Task: estimate the HSE06 (partly with r2SCAN force constants) + T-matrix and Boltzmann transport result for Hf on C's site in 3C-SiC (F-43m) (charge +2, Hf relaxed off the site, like an interstitial beside a vacancy, no free-carrier scattering, 1e20 defects/cm³) (remark: the same calculation in r2SCAN missed its lab check on dopants that give free carriers; the defect's scattering is probably a little low; may not be converged in the phonon mesh; from a small supercell, whose images affect the defect strongly).
Answer: κL (300 K, boundary MFP 20 nm) 23.4 W m-1 K-1, κL (300 K, boundary MFP 100 nm) 40.3 W m-1 K-1 and κL (300 K, boundary MFP 1000 nm) 55.2 W m-1 K-1

Task: estimate the r2SCAN + T-matrix and Boltzmann transport result for Sn replacing Al (Sn_Al) in α-Al2O3 (R-3c) (charge +1, no free-carrier scattering, 1e20 defects/cm³) (remark: this method missed its lab check on dopants that give free carriers; the defect's scattering is probably a little low).
Answer: phonon thermal conductivity normal to the c-axis at 300 K 29.1 W m-1 K-1 and κph(300 K) along c 29.8 W m-1 K-1

Task: estimate the PBEsol (partly with r2SCAN force constants) + T-matrix and Boltzmann transport result for Fe on Ga's site in ZnInGaO4 (R3m) (ordered model, charge +1, 4 unpaired electrons, no free-carrier scattering, 1e20 defects/cm³) (remark: the same calculation in r2SCAN missed its lab check on dopants that give free carriers; the defect's scattering is probably a little low; leaves out scattering by the defect's spin or reorientation; the change in the bonds probably reaches beyond the atoms calculated; the real, disordered material conducts heat much less well).
Answer: phonon thermal conductivity normal to the c-axis at 300 K 24.4 W m-1 K-1 and κph(300 K) along c 18.2 W m-1 K-1